* (331) zirconium surface [Fm-3m]: r2SCAN surface energy γ 1.7 J m-2; vs experimental value: Zr (α (hcp), P63/mmc): mean surface energy = 1.9 J/m²
* RbCuO2 [Cmcm]: HSE06 with independent particles, at long wavelengths HSE06 independent-particle birefringence in the long-wavelength limit 0.584, n(0) (HSE06, IPA) 1.86